CaY3In2 in Pmma
functional: r2SCAN
DOS at EF: 0.45 per eV per atom

InBi3 in C222
functional: r2SCAN+rVV10
DOS at EF: 0.47 per eV per atom

Mg3TiNi2 in Fd-3m
functional: r2SCAN
DOS at EF: 0.43 per eV per atom

Y2NiFeO6 in P21/c
functional: r2SCAN+U
DOS at EF: 0.12 per eV per atom

Y10RhAl3 in P63/mmc
functional: r2SCAN
DOS at EF: 0.89 per eV per atom

TaFeNiIr in Pmmm
functional: r2SCAN
DOS at EF: 0.37 per eV per atom

Ba2Pt6CuSi in R-3m
functional: r2SCAN
DOS at EF: 0.35 per eV per atom

NiPdCu3 in P-1
functional: r2SCAN
DOS at EF: 0.48 per eV per atom

InSn5Se6 in C2/m
functional: r2SCAN+rVV10
DOS at EF: 0.27 per eV per atom

CaPt4Zn8 in I4/mmm
functional: r2SCAN
DOS at EF: 0.33 per eV per atom

telluronevskite (Bi3TeSe2)
functional: r2SCAN+rVV10
DOS at EF: 0.049 per eV per atom

Zr3Sb in I-4
functional: r2SCAN
DOS at EF: 0.60 per eV per atom